Calculated properties

Formula & Symmetry & Case & Theory & Remark & WF [eV] & expt. \\
\hline
Zn$_{5}$Ir$_{4}$ & - & slab model of the (110) surface, ~11 Å slab cut parallel to the {100} planes of the cubic parent structure & MS0 & - & 5.17 & - \\
Ti$_{2}$ZrTe$_{6}$ & P$\bar{3}$1m & two-dimensional structure, thickness of 2 layers & r2SCAN+rVV10 & doubtful & 5.00 & - \\
HfPtPd2 & Cmcm & (001) surface, 4.6 Å film & HSE12s & doubtful & 4.91 & - \\
SnTaSe$_{4}$ & C2/m & two-dimensional structure, thickness of 2 layers & vdW-DF-C09 & doubtful & 5.44 & - \\
Heusler AlCo$_{2}$Nb & Fm$\bar{3}$m & (110) facet, 8.3 Å thin film & LDA & doubtful & 4.71 & - \\
NiHfSi$_{2}$ & P4/nmm & (100) facet, 14.6 Å thin film & LDA & - & 4.63 & - \\
PtMoVTi & F$\bar{4}$3m & (110) facet, 8.7 Å thin film & WC & - & 4.68 & - \\
Al$_{3}$Zr$_{2}$ & P4/m & (110) facet, 14.0 Å thin film & HSE12s & - & 3.59 & - \\
Si$_{2}$Se & - & two-dimensional structure & LDA & - & 4.63 & - \\
Fe4Co & P-3m1 & (10-10) surface, 6.3 Å film & PBEsol & doubtful & 4.84 & - \\
NiPdP & P4/nmm & (100) facet, 10.7 Å thin film & r2SCAN & - & 5.19 & - \\
Sn$_{4}$Ag & P4/nbm & (101) facet, 4.4 Å thin film & SOGGA & - & 4.17 & - \\
Sc4FeBi & C2/c & (010) surface, 12.4 Å film & r2SCAN & - & 3.12 & - \\
Sn$_{4}$Zn & Ccce & (010) facet, 11.8 Å thin film & HSE06 & - & 3.85 & - \\
Sc2NiCu6 & C2/m & (001) surface, 11.2 Å film & PBEsol & - & 3.55 & - \\
Sn$_{2}$PdPt$_{3}$La$_{2}$ & P3m1 & (11$\bar{2}$0) facet, 11.5 Å thin film & AM05 & - & 3.36 & - \\
Al$_{2}$B$_{2}$P$_{3}$Sb & R3m & (11$\bar{2}$0) facet, 5.5 Å thin film & r2SCAN & - & 5.22 & - \\
FeNi5 & Pmmm & (110) surface, 6.0 Å film & PBEsol & - & 5.13 & - \\
AgPdV$_{2}$S$_{4}$ & P$\bar{3}$m1 & (11$\bar{2}$0) facet, 4.7 Å thin film & HSE06 & - & 4.84 & - \\
PtSi & I4/mcm & (101) facet, 8.0 Å thin film & r2SCAN & - & 4.70 & PtSi (Pnma): work function = 5.4 eV (300 K) \\
Mo$_{2}$NbTiN$_{4}$ & P$\bar{6}$m2 & (11$\bar{2}$0) facet, 7.1 Å thin film & r2SCAN & - & 3.77 & - \\
Zr$_{7}$Hf$_{2}$ & P$\bar{6}$2m & (10$\bar{1}$0) facet, 22.4 Å thin film & SCAN+rVV10 & - & 4.30 & - \\
MoWNbSe$_{6}$ & Cm & two-dimensional structure, 1-layer & rVV10 & - & 5.43 & - \\
Zn$_{2}$AuY$_{3}$ & P$\bar{3}$m1 & (11$\bar{2}$0) facet, 12.5 Å thin film & vdW-DF3-opt2 & - & 3.76 & - \\